DFT results

DFT-PBEsol run on NiZn3 [I4/mmm], on the lattice of NiAu3 finished: near-Fermi-level density of states (DOS, window half-width ≈ 0.2 eV) = 0.416 states/eV per atom, ⟨vF⟩ = 7.476 10⁵ m/s, maximum local spin moment = 0.000 Bohr magnetons, Drude plasma energy ħω_p averaged over directions = 6.579 eV, bare in-plane plasma frequency ωp,ab = 6.761 eV, ħω_p,c = 6.200 eV
DFT-HSE06 run on Ta2O5 [Cmmm], +2.4% biaxial strain in the (100) plane finished: a-axis lattice constant = 3.773 Å, cell parameter along the b axis = 13.33 Å, c lattice constant = 3.942 Å, density ρ = 7.401 g/cc, average nearest-neighbour interatomic distance = 1.946 Å, minimum first-shell coordination distance d_min of O = 1.911 Å [observed: unstrained Ta2O5 (phase not stated): density = 8.2 g/cm³ (printed as specific gravity)]
DFT (LDA) run on Au2ZnGeTe4 [No. 82] finished: computed Eg = 0.00 eV
DFT-r2SCAN run on BaMgAu2Al2 [No. 164] finished: a-axis lattice constant = 4.503 Å, c lattice constant = 7.921 Å, density ρ = 7.277 g/cc, average nearest-neighbour interatomic distance = 2.831 Å